P63/mmc Cr2AlC(0001) on Pbam Bi2Al4O9(010)
functional: r²SCAN+rVV10
minimum distance across the interface d_min: 1.79 Å
interface dipole (ID): 0.74 eV

cubic LaTe(100)/rhombohedral LaAlO3(11-20) stack
functional: r²SCAN+rVV10
minimum distance across the interface d_min: 2.35 Å
interface dipole (ID): -0.02 eV

Fm-3m DyH2(111) on P42/mnm MgF2(100)
functional: r²SCAN+rVV10
minimum distance across the interface d_min: 1.91 Å
interface dipole (ID): -0.50 eV

hexagonal Ti5Si3(0001)/orthorhombic AgCu2PS4(010) stack
functional: r²SCAN+rVV10
minimum distance across the interface d_min: 2.30 Å
interface dipole (ID): -2.43 eV